We ran Stillinger-Weber (force field) on CdZn$_{3}$Se$_{2}$Te$_{2}$ [Pm, no. 6] (-3.6% biaxial strain in the (010) plane) and found that its energy relative to the unstrained cell is 25.16 meV/atom and its mean in-plane stress, positive in tension is -4.282 GPa.
When BiAsTe3 [Cm] is calculated with r2SCAN+D3(BJ), the mean distance from the Bi site to its first shell of neighbours is 3.071 Å.